Cu9Ag2AlNi3 in No. 8 by r2SCAN → average DOS within approximately ±0.4 eV of the Fermi level 0.465 states/eV per atom, spin polarisation near the Fermi level -19.59 %, maximum site-projected spin moment 0.336 μB, enthalpy of mixing ΔH_mix from the R3m end members NiAgCu3 and NiAlCu3 -19.47 meV/atom
HgCd3MgTe5 in No. 8 by WC → computed direct gap E_g,dir 0.482 eV
SiGe in No. 115, Ge-site As (next to 4 Si), 1 in 32 by WC → computed energy gap between occupied and unoccupied states 0.000 eV
GaIn6As7 in No. 8, In-site Sn (site 6 of 6), 1 in 18 by r2SCAN → cell parameter a 7.434 Å, b 4.298 Å, lattice constant c 24.57 Å, ⟨d⟩ from the doped site to its 4 NNs 2.656 Å, relative change in volume per atom 0.770 %